PBEsol run on PbSiGe2 (R3m) finished: computed electronic band gap = 0.0 eV
r²SCAN run on orthorhombic CoMnY (Imma) finished: computed electronic band gap = 0.0 eV
HSE06@PBE run on wurtzite aluminum nitride finished: computed electronic band gap = 5.4 eV [experimental value: band gap = 6.2 eV (wurtzite, 298 K)]
HSE06 run on WSSe, two-dimensional crystal, bilayer, parallel stacking, S over Se finished: computed electronic band gap = 1.7 eV